At the LDA level, Ce-doped t-ZrO2 (P42/nmc, 6.25% Ce on cation sites) (no applied stress, one SQS realization with cell contents Zr30Ce2O64) (remark: not checked against measurements) shows a mean optical permittivity of 5.76.
According to PBEsol on rescaled r²SCAN geometries, a neutral missing titanium atom in Ti2N (dititanium nitride) in #136 (Ti chemical potential set to that of the pure element) (remark: not checked against measurements) has a formation energy of 4.06 eV.
According to ωB97X-D3(BJ), the gas-phase reaction Ru(C2H5)Cp(CO)2 + HOSiH2OSiH2OH → Ru(OSiH2OSiH2OH)Cp(CO)2 + C2H6 (second reactant: a molecular model of a pair of neighbouring silanols; surface modeled: silica) has a transition-state entropy at 298 K and 1 bar (relative to the separated reactants, singlet path, step 1 of 2) of -197.6 J/(mol K) and a zero-point contribution to the transition-state enthalpy (relative to the separated reactants, singlet path, step 1 of 2) of -8.2 kJ/mol.
At the optB88-vdW//rev-vdW-DF2 level, the splitting of surface-bound SiCl2F into surface-bound SiCl2 and one fluorine adatom on the nickel/silicon-terminated (010) face of NiSi (b the shortest axis, c the longest) (remark: the same calculation in rev-vdW-DF2 missed its lab check) shows an activation barrier from the adsorbed reactant of 0.44 eV.
According to PBEsol ΔSCF on r²SCAN+rVV10 geometries, a surface W atom (bonded to 14 W; 2.2 Å below the surface's top heavy atom; one of 16 alike) of bare W(110) slab (remark: its lab check passed, but had no case like this) has a core-level W 4f7/2 binding energy (from the Fermi level, calibrated to one measured line) of 31.41 eV and a core-level W 4f7/2 binding-energy shift (relative to the substrate's own line) of 0.02 eV.
At the optB88-vdW//r²SCAN+rVV10 level, the reaction Ta(NMe2)5 → C10H29N5Ta* + H* (by C-H scission; Ta(NMe2)5 = pentakis(dimethylamido)tantalum) at a full inhibitor layer of acetic acid (bound by AcOH → C2H3O2* + ½ H2; 7.6 per nm²), less one molecule per cell, on Ru(0001) (clean surface) (surface cell area 1.57 nm²) (remark: not checked against measurements) shows a transition-state energy (relative to the separated reactants) of 1.30 eV, an activation barrier (from the adsorbed state) of 2.10 eV and a shift of the transition-state energy by the inhibitor (inhibited less uninhibited surface, each at its best site) of 2.61 eV.
At the PBE0-D3(BJ)//ωB97X-D3(BJ) level, gaseous ReMe4⁺ (triplet, cation of: tetramethylrhenium) (remark: the singlet is spin-contaminated, so the true gap is probably about twice this) shows an electronic energy of the singlet relative to the triplet of 0.43 eV.
According to r²SCAN on HSE06 geometries, a niobium interstitial defect in diamond cubic silicon in #227 (charge +2, spin 3/2, about Td symmetry, nucleus: Si with 4 Si at 2.35 to 2.36 Å, 5.96 Å from the atom with the most spin, mean of 12 alike) (remark: sensitive to the k-mesh) has a net spin on the atom (in its Voronoi cell) of 0.010 electrons.
According to LDA, wurtzite AlN with Ca on 8.33% of the cation sites and Si on 8.33% of the cation sites (stress-free, one quasi-random Al40Ca4Si4N48 cell, single domain) (remark: not checked against measurements) has a piezoelectric constant e33 of 1.67 C/m², a piezoelectric constant e31 of -0.59 C/m², a piezoelectric constant e15 of -0.42 C/m² and a piezoelectric constant e31,f of a clamped film of -1.19 C/m².
At the optB88-vdW//r²SCAN+rVV10 level, the reaction HfCp2Me2 → C12H15Hf* + H* (by C-H scission, with the H going to the surface's N; HfCp2Me2 = bis(cyclopentadienyl)dimethylhafnium) on TiN(100) (clean surface) (surface cell area 1.16 nm²) (remark: r2SCAN+rVV10 missed its lab check on barriers) shows an activation barrier (from the adsorbed state) of 1.09 eV and a transition-state energy (relative to the separated reactants) of 0.10 eV.
According to PBE0-D3(BJ), gaseous [Ga(CF3)3]2 has a shortest Ga-C distance (centre to ligand) of 2.009 Å, a longest Ga-C distance (centre to ligand) of 2.042 Å, an intrinsic atomic orbital charge on the central Ga of 0.71 e, a Bader charge on the central Ga of 1.44 e and a distance between the two central atoms of 4.073 Å.
At the LAK on r²SCAN geometries level, an H atom (neighbours Zn at 1.93 Å (which has 3 O), In at 1.94 Å (4 O); nearest O at 2.74 and 2.81 Å) at an O vacancy holding one H (charge +1; as H on metal; the missing O was bonded to 2 In and 2 Zn; nearest metals Zn at 2.0 Å, In at 2.1 Å, In at 2.4 Å, Zn at 2.6 Å and Zn at 3.1 Å) in amorphous In-Ga-Zn oxide (In:Ga:Zn = 3:1:1) (remark: such values missed their lab check, which had only other elements; a learned potential made the glass; the sign means little, as η is near 1) shows a quadrupole coupling C_Q of ²H of 0.030 MHz and a field-gradient asymmetry η of 0.94.
At the transition-state theory on r²SCAN+rVV10 level, one Xe atom in Si32C16O48H32 supercell representing OSG (SiCOH) with one CH2 bridge per three oxygen bridges (at the bottleneck of one simulation cell, in a ring of 12 Si, 3 C and 9 O atoms, centered 1.57 Å from the nearest atom of the unperturbed glass, shortest contact Xe–H 2.62 Å) (remark: not checked against measurements; the glass is a bond-switching model; uncertain by an order of magnitude or more; a real film may be far more permeable) shows a log10 of the permeability in mol/(m s Pa) (that cell's, dilute gas, 200 °C) of -23.6 and a log10 of the permeability in mol/(m s Pa) (that cell's, dilute gas, 400 °C) of -20.8.
According to r2SCAN, an O atom (bonded to 1 Ga and 2 Zn; 3.02 Å from the defect) at an O vacancy (charge +2; the missing O was bonded to 2 Ga and 1 Zn; nearest metals Zn at 2.6 Å, Ga at 3.0 Å, Zn at 3.1 Å, Ga at 3.1 Å and In at 3.1 Å) in amorphous 1:1:4 indium-gallium-zinc oxide (remark: not checked against measurements; a learned potential made the glass; includes a lasting rearrangement of the glass; without the cell's charged background, about 0.2 eV higher per unit of positive charge; with the core hole its sign may differ) has an initial-state O 1s binding-energy shift (relative to its element's mean in the defect-free film) of 0.07 eV and an initial-state O 1s binding-energy shift (relative to the same atom without the defect) of 0.04 eV.
At the r²SCAN with semicore states level, the 24 Zn atoms in amorphous 5:1:3 indium-gallium-zinc oxide (no defects, quench #1) (remark: such values missed their lab check; a learned potential made the glass) shows a mean size of the quadrupole coupling C_Q of ⁶⁷Zn (over all) of 21.9 MHz, a mean size of the quadrupole coupling C_Q of ⁶⁷Zn (over the 17 bonded to 4 O) of 21.4 MHz and a mean size of the quadrupole coupling C_Q of ⁶⁷Zn (over the 5 bonded to 5 O) of 19.7 MHz.
At the r²SCAN+rVV10 level, wurtzite GaN alloyed with B at 8.33% of the cation sites (single-domain (0001) epitaxial film, -2% biaxial strain, alloy modeled by one Ga44B4N48 SQS) (remark: this method missed its lab check) shows a piezoelectric constant d33,f of a clamped film (along its normal) of 0.55 pm/V.
At the PBEsol + Boltzmann transport with a constant mean free path level, Zr2InN in P63/mmc (r2SCAN structure) (remark: the same calculation in r2SCAN missed its lab check) shows an ordinary weak-field Hall coefficient at 295 K (negative if electron-like) (field along a) of -3.75 ×10⁻¹⁰ m³/C, an ordinary weak-field Hall coefficient at 295 K (negative if electron-like) (field along c) of -5.90 ×10⁻¹⁰ m³/C and an ordinary weak-field Hall coefficient at 295 K (negative if electron-like) (averaged over directions) of -4.47 ×10⁻¹⁰ m³/C.
At the r²SCAN+rVV10 level, an N dangling bond (backed by two Si) near the interface of Si4O5N2 on Si(001) (4.6 Å into the amorphous Si4O5N2 from interface 2, total charge 0, reaction: N• + H2 → N-H + H) (remark: one path at one site in one model; not checked against measurements) shows a reverse barrier of 0.60 eV.
At the r²SCAN+rVV10 on rescaled rev-vdW-DF2 geometries level, N substituting for one Zr atom at a depth of 4.3 Å in Si-terminated ZrSi2(021) (axes c < a < b, N relaxes off the site) (remark: the same calculation in rev-vdW-DF2 missed its lab check on pure metals) shows a substitution energy (N taken from gaseous NH3 minus 3/2 H2, Zr returned to solid Zr) of 4.29 eV and a segregation energy (from the like site 4.6 Å deep, negative if this site is favored) of -0.47 eV.
At the r²SCAN molecular dynamics level, one impact of a neutral 36 eV Ar atom on graphite(0001) (incident along the normal, aimed at a point 0.1 Å from the middle of the widest gap between the top atoms, on a line that passes 1.32 Å from C at the top and 1.36 Å from C at the top, slab at 0 K, depths below the host's highest atom, negative above it) (remark: one trajectory, not a mean) shows a gain in potential energy (at 1 fs) of -0.02 eV, a gain in potential energy (at 5.9 fs) of 0.46 eV, a gain in potential energy (at 10.9 fs) of 3.80 eV, a gain in potential energy (at 16.6 fs) of 15.01 eV, a gain in potential energy (at 19.4 fs) of 20.05 eV and a gain in potential energy (at 37.2 fs) of 20.94 eV.
According to ωB97M(2)//PBE0-D3(BJ), the gas-phase reaction Rh(hfac)(CO)2 → Rh(hfac)(CO) + CO (hfac: hexafluoroacetylacetonate) (remark: not checked against measurements) has a reaction enthalpy at 298 K of 225.4 kJ/mol.
According to RPBE on rescaled r²SCAN geometries, N_{i} migration in TiAl3 (titanium trialuminide) in #139 (remark: not checked against measurements) has a migration barrier for diffusion in three dimensions (without zero-point energy) of 1.65 eV and a migration barrier for diffusion in three dimensions (with zero-point energy from r2SCAN) of 1.63 eV.
According to ωB97X-D3(BJ), gaseous Hf(CH2tBu)Cl3⁻ (doublet, anion of: trichloro(neopentyl)hafnium) has a Hirshfeld charge on the Hf atom of 0.38 e, a Hirshfeld charge on the neopentyl ligand of -0.36 e, a Hirshfeld charge on each Cl atom of -0.34 e, a Hirshfeld spin population on the Hf atom of 0.82, a Hirshfeld spin population on the neopentyl ligand of 0.07 and a Hirshfeld spin population on each Cl atom of 0.04.
According to r²SCAN + T-matrix and Boltzmann transport, manganese replacing carbon in 4H-carborundum (4H structure, Mn relaxed from the quasi-cubic C site to an interstitial-like position next to the vacancy, defect charge +2, 3 unpaired spins, no electron-phonon scattering, defect density 1e20 cm^-3) (remark: this method missed its lab check on dopants that give free carriers; leaves out scattering by the defect's spin or reorientation) has a mean phonon-defect scattering rate from the mass change alone (2 THz) of 0.18 ns⁻¹, a mean phonon-defect scattering rate from the mass change alone (3 THz) of 1.1 ns⁻¹, a mean phonon-defect scattering rate from the mass change alone (4 THz) of 4.5 ns⁻¹, a mean phonon-defect scattering rate from the mass change alone (6 THz) of 56 ns⁻¹, a mean phonon-defect scattering rate from the mass change alone (8 THz) of 120 ns⁻¹ and a mean phonon-defect scattering rate from the mass change alone (12 THz) of 49 ns⁻¹.
At the rev-vdW-DF2 level, O2* on Al/Rh-terminated RhAl(110) (remark: some starts fell apart, so it may be short-lived) shows a shortest bond from adsorbate O to surface Al of 1.98 Å, a shortest bond from adsorbate O to surface Rh of 2.17 Å and a O-O bond length within the adsorbate of 1.57 Å.
At the RPBE + a Boltzmann size-effect model level, Re2C in #194 (orientation-averaged, single crystal, diffuse surface scattering (p = 0)) (remark: not checked against measurements; its bulk resistivity comes from a calculation that missed its lab check) shows a thin-film resistivity at 295 K (5 nm thick) of 21.9 μΩ cm, a thin-film resistivity at 295 K (10 nm thick) of 15.9 μΩ cm, a thin-film resistivity at 295 K (20 nm thick) of 12.6 μΩ cm and a thin-film resistivity at 295 K (50 nm thick) of 10.6 μΩ cm.
According to r2SCAN, a Zn atom (neighbours O at 1.95, 1.97 and 2.03 Å; H at 1.61 Å; nearest metal Zn at 2.80 Å; 1.61 Å from the defect) at interstitial H (charge -1; as H on metal; nearest metals Zn at 1.6 Å, Zn at 1.9 Å, In at 2.5 Å, Zn at 2.7 Å and In at 2.8 Å) in a-InGaZnO4 (cooling rate 3 K/ps) (remark: not checked against measurements; a learned potential made the glass; usually not the lowest form at this charge; includes a lasting rearrangement of the glass; without the cell's charged background, about 0.2 eV higher per unit of positive charge; with the core hole its sign may differ) has an initial-state Zn 1s binding-energy shift (relative to its element's mean in the defect-free film) of 0.35 eV and an initial-state Zn 1s binding-energy shift (relative to the same atom without the defect) of 0.04 eV.
According to HSE06-D3(BJ)//r²SCAN+rVV10, an inhibitor layer of trimethoxy(propyl)silane (bound by Si(nPr)(OMe)3 + H* → SiC5H13O2* + CH4O) on Cu2O(100) model of the Cu native oxide, with 5.6 bridging OH sites per nm² (surface cell area 1.43 nm²) (remark: r2SCAN+rVV10 missed its lab check on layers' densities and losses; this layer may not form) has a reaction energy per added molecule (from 0 to 0.7 per nm²) of -1.11 eV, a reaction energy per added molecule (from 0.7 to 1.4 per nm²) of -1.26 eV, a reaction energy per added molecule (from 1.4 to 2.1 per nm²) of -0.69 eV and a reaction energy per added molecule (from 2.1 to 2.8 per nm²) of -0.05 eV.
According to ωB97X-D3(BJ), the transition state of the gas-phase protolysis Rh(acac)3 + CH3OH → Rh(CH3O)(acac)2 + Hacac (singlet path; Hacac: acetylacetone (enol), acac: acetylacetonate) has a H-O distance (forming bond) of 1.14 Å and a H-O Mayer bond order (forming bond) of 0.56.
According to r²SCAN + Boltzmann transport with a constant mean free path, Heusler Pd2ScAl in Fm-3m (r2SCAN structure) (remark: this method missed its lab check; the lattice has imaginary phonons at 295 K in one or more functionals) has an ordinary weak-field Hall coefficient at 295 K (negative if electron-like) of 1.36 ×10⁻¹⁰ m³/C.
According to transition-state theory on r²SCAN+rVV10, the reaction [C2H3O2]* + Ru(tmm)(CO)3 → [C2H3O2]Ru(tmm)(CO)2* + CO (Ru(tmm)(CO)3 = tricarbonyl(trimethylenemethane)ruthenium) at a full inhibitor layer of acetic acid (bound by AcOH + OH* → C2H3O2* + H2O; 3.8 per nm²), less one molecule per cell, on non-crystalline RuO2 skin on Ru(0001) carrying 3.8 OH groups per nm² (native oxide of ruthenium, modelled) (cell footprint 1.57 nm², gas pressure set to 10 Pa) (remark: not checked against measurements; an unconfirmed saddle; one patch of a glass that a learned potential made; the reference layer relaxed to a lower form; with estimated vibrations) has a log10 of the net rate per site in s⁻¹, ignoring competing reactions (150 °C) of -18.3, a log10 of the net rate per site in s⁻¹, ignoring competing reactions (250 °C) of -15.0 and a log10 of the net rate per site in s⁻¹, ignoring competing reactions (350 °C) of -12.8.
At the ωB97X-D3(BJ) level, gaseous C2H3Cl⁻ (doublet, in loosely held pieces, anion of: chloroethylene) (remark: the ion is at best metastable) shows a shortest C-H distance of 1.090 Å, a C-C distance of 1.307 Å and a shortest C-Cl distance of 3.426 Å.